Sn5Ge8C [Cm], Pb substituting for Sn (site 5 of 5), 1 in 15
functional: DFT (PBEsol)
density of states within about 0.4 eV of the Fermi level: 0.124 states/eV per atom

HfTaS2Se2 [Cm], As substituting for Se (next to 3 Ta), 1 in 12
functional: rVV10
density of states within about 0.4 eV of the Fermi level: 0.342 states/eV per atom